Calculated properties

DD-PBE0 on HSE06 geometries predicts that a carbon self-interstitial paired with titanium on the silicon site in 4H-silicon carbide (4H polytype, charge +1, spin 1/2, on the quasi-cubic site of Si, about Cs symmetry, nucleus: C with 3 Si at 1.84 to 1.86 Å and 1 Ti at 2.02 Å, 2.89 Å from the atom with the most spin) (remark: this charge is never the stable one) has a ¹³C isotropic hyperfine parameter a$_{iso}$ of 3.98 MHz, a dipolar ¹³C hyperfine coupling constant T (A∥ = a$_{iso}$ + 2T) of 5.71 MHz and a net unpaired spin inside the atomic Voronoi polyhedron of 0.052 electrons.